| crystal | space group | system | theory | remark | result |
|---|---|---|---|---|---|
| MgZnGeO$_{4}$ | No. 74 | - | GGA-PBEsol | doubtful | hole mass (harmonic mean over directions) 1.354 m_e |
| ordered HgSe$_{0.5}$S$_{0.5}$ | No. 11 | - | rev-vdW-DF2 | doubtful | hole mass (harmonic mean over directions) 0.756 m_e |
| Cs4Cu3AgO4 | Fmm2 | - | GGA-PBEsol | doubtful | hole mass (harmonic mean over directions) 3.348 m_e |
| Ba$_{2}$AuP | No. 225 | - | r²SCAN+D3(BJ)-ATM+SOC | - | hole mass (harmonic mean over directions) 0.248 m_e |
| Sr$_{2}$ZnNAs | No. 11 | - | r²SCAN | - | hole mass (harmonic mean over directions) 0.246 m_e |
| Cr2Ga2Se5S | Cm | - | r²SCAN+rVV10 | - | hole mass (harmonic mean over directions) 0.586 m_e; largest spin moment on one atom 3.130 μB; energy of mixing from CrGaSe3 and CrGaS3 in the Cmc21 structure 5.095 meV/atom |
| YGe$_{2}$TaO$_{8}$ | No. 119 | - | GGA-PBEsol | - | hole mass (harmonic mean over directions) 2.581 m_e; shear modulus (Hill average) 84.40 GPa; Young's modulus (Hill average) 221.9 GPa; elastic constant C11 356.4 GPa; elastic constant C12 68.80 GPa; elastic constant C13 130.9 GPa |
| Mg$_{2}$HgZnS$_{4}$ | No. 156 | - | SG4 | - | hole mass (harmonic mean over directions) 0.426 m_e |
| InGaSe$_{3}$ | No. 11 | two-dimensional (2D) nanosheet, 4 monolayers | r²SCAN+D3(BJ) | - | hole mass (harmonic mean over directions) 0.463 m_e |
| Al$_{5}$GaTe$_{6}$ | No. 8 | - | r²SCAN+D3(BJ) | - | hole mass (harmonic mean over directions) 0.348 m_e; shear modulus (Hill average) 15.75 GPa; Young's modulus (Hill average) 38.93 GPa; energy of mixing from GaTe and AlTe in the R-3m structure -4.425 meV/atom; Poisson's ratio (Hill average) 0.236 |
| Ba$_{2}$Bi$_{2}$O$_{2}$Te$_{3}$ | No. 12 | - | GGA-PBEsol | doubtful | hole mass (harmonic mean over directions) 0.315 m_e |
| SrMg$_{5}$S$_{6}$ | No. 12 | - | GLLB-SC | - | hole mass (harmonic mean over directions) 0.614 m_e |